Q: What does HSE06-D3(BJ)//r2SCAN+rVV10 give for HfCl4 adsorbed on a full inhibitor layer of 1,2-ethanedithiol (bound by ethanedithiol + OH* → C2H5S2* + H2O; 3.3 per nm²), less one molecule per cell, on amorphous HfO₂ with 6.7 OH per 100 Å² of surface (1.19 nm² cell) (remark: not checked against measurements; one patch of a glass that a learned potential made)?
A: The energy change on adsorption of the intact molecule (negative if bound) is -1.54 eV.

Q: What does rev-vdW-DF2//r2SCAN+rVV10 give for (cyclopentadienyl)tris(dimethylamido)hafnium adsorbed on a full inhibitor layer of 1-octanethiol (bound by OctSH → C8H17S* + ½ H2; 6.1 per nm²) on bare (110) face of tungsten (1.48 nm² cell) (remark: not checked against measurements)?
A: The energy change on adsorption of the intact molecule (negative if bound) is -0.44 eV.

Q: What does r2SCAN+rVV10 give for (cyclopentadienyl)tris(dimethylamido)zirconium adsorbed on a full inhibitor layer of aniline (bound by aniline → C6H6N* + ½ H2; 4.5 per nm²) on clean TiN(100) (1.78 nm² cell) (remark: not checked against measurements; its electronic state is in doubt)?
A: The energy change on adsorption of the intact molecule (negative if bound) is -0.60 eV.

Task: estimate the optB88-vdW//r2SCAN+rVV10 result for HfCl4 adsorbed on a full inhibitor layer of 1-hexene (bound by BuCHCH2 → C6H11* + ½ H2; 4.4 per nm²), less one molecule per cell, on bare (0001) face of ruthenium (1.57 nm² cell) (remark: not checked against measurements; it binds more strongly between the inhibitors).
Answer: energy change on adsorption of the intact molecule (negative if bound) -0.91 eV